Simulation summary

At the r²SCAN level, Fe on Pb's site in PbZrO3 (Pbam) (on the 4g site with 4 O neighbours at a mean 2.50 Å) shows a Fe–O nearest-neighbour bond length for charge 0 of 1.92 Å, a displacement of Fe from the lattice site in charge state 0 of 1.14 Å, a Fe–O nearest-neighbour bond length for charge -1 of 1.98 Å, a displacement of Fe from the lattice site in charge state -1 of 1.32 Å, a Fe–O nearest-neighbour bond length for charge -2 of 1.91 Å and a displacement of Fe from the lattice site in charge state -2 of 1.42 Å.

At the HSE level, a Fe-on-Hf substitution in ordered Hf0.5Zr0.5O2 (P-1, no. 2) (alloy with an ordered atomic arrangement) shows a Fe–O nearest-neighbour bond length for charge -2 of 2.08 Å and a displacement of Fe from the lattice site in charge state -2 of 0.08 Å.